{"compound": "w-AlN", "system": "(Zr(Al)–Zn(Al)) defect complex, q = -1, S = 1/2, approximate Cs symmetry", "method": "r2SCAN on HSE06 geometries", "net spin on all the Al atoms [electrons]": 0.14, "net spin on all the N atoms [electrons]": 0.22, "net spin on all the Zn atoms [electrons]": 0.02, "net spin on all the Zr atoms [electrons]": 0.62}
{"compound": "α-Al2O3", "space_group": "R-3c", "system": "interstitial Mo, charge +2, spin 1, about S6 symmetry", "method": "r2SCAN on HSE06 geometries", "net spin on all the Al atoms [electrons]": 0.03, "net spin on all the Mo atoms [electrons]": 1.53, "net spin on all the O atoms [electrons]": 0.44}